the aqueous cleavage of the Si-N bond of Si(NHSiH3)2(NH2)-NHSiH3 (a cluster model of silicon nitride) by HF with HCl, 3 further explicit waters, etchant at 1 mol/L, its parts already together, associative path by ωB97M-V/C-PCM//B3LYP-D4 (remark: this method missed its lab check) => ΔG(TS3, Si–N cleavage) vs. separated reactants at 25 °C -55.5 kJ/mol, product-complex free energy at 25 °C, referenced to the free reactants -119.4 kJ/mol